First-principles data

compound & case & functional & remark & ¹⁷⁷Hf Fermi contact hyperfine interaction [MHz] & ¹⁷⁷Hf anisotropic hyperfine parameter b (A∥ = a + 2b) [MHz] \\
\hline
baddeleyite-type HfO2 & substitutional Lu impurity at the Hf site, charge 0, spin 1/2, about C1 symmetry, nucleus: Hf with 7 O at 2.04 to 2.20 Å, 2.11 Å from the atom with the most spin & PBEsol on HSE06 geometries & a lower, rearranged state exists; the isotropic part lacks core polarization & -13.0 & -0.36 \\